Calculated properties

DFT (PBEsol) gives the v_{Pd}× defect (site 3 of 4) in Ta₂Pd₉Ga (P4/mmm) (24-atom cell, from the pure elements) a ΔE_f of 2.40 eV. DFT (PBEsol) predicts that CaIrSn (P4/nmm) (remark: without LO-TO splitting) has a maximum zone-center phonon frequency (no LO-TO splitting) of 209 1/cm. r²SCAN+SOC predicts that the (110) surface plane of MoPt₄ (I4/mmm) (5.8 Å film) has a surface formation energy of 2.42 J m⁻². optB86b-vdW predicts that the (100) surface plane of Y₅InTe₄ (I4/m) (9.6 Å film) has a DOS within ~0.2 eV of E_F of 0.552 states/eV per atom. DFT (PBEsol) predicts that the (11-20) surface plane of ordered In₀.₂₅Al₀.₇₅As₀.₇₅Sb₀.₂₅ (P3m1) (10.4 Å film) has a valence band maximum below the vacuum level of 5.03 eV. PET-OMAD-S (machine-learned potential) predicts that the Zr_{Cu}× defect in ZrCuAl₂ (P4/mmm) (32-atom cell, from the pure elements) has a ΔE_f of 0.59 eV. r2SCAN meta-GGA gives WRh₇ (Fm-3m) a DOS within ~0.4 eV of E_F of 1.027 states/eV per atom. DFT-LDA gives the v_{Se}× defect (site 2 of 5) in Pb₇SSe₅Te (Cm) (42-atom cell) a computed max. energy gap near E_F of 0.394 eV and a computed HOMO-LUMO energy gap ΔE_HL of 0.394 eV. DFT-LDA predicts that a slab model of the (110) surface of CuGaTe₂ (about 8 Å thick, with Se for the outermost Te) has an electron affinity χ of 4.05 eV. r²SCAN+SOC predicts that the v_{Rh}× defect in ZrRhZnIn (F-43m) (32-atom cell, from the pure elements) has a ΔE_f of 2.07 eV. r2SCAN meta-GGA gives the v_{Si}× defect (4-fold site) in Sr₂Au₄InSi₃ (P-4m2) (30-atom cell, from the pure elements) a ΔE_f of 0.24 eV. DFT-LDA gives the (100) surface of AuAg4In (Cmmm) (4.1 Å film) (remark: doubtful: it includes the strain energy of another functional's geometry) a surface formation energy of 1.21 J m⁻².